Simulation summary

With PBEsol, we obtain for rhombohedral Sr3Bi2O8 (strontium bismuth oxide) (R-3m) (cell parameters taken from Sr3V2O8) a lowest optical phonon at the zone centre (negative if imaginary) of -187.8 cm⁻¹. With HSE03, we obtain for InAl2P3 (Immm) a lowest optical phonon at the zone centre (negative if imaginary) of 37.96 cm⁻¹.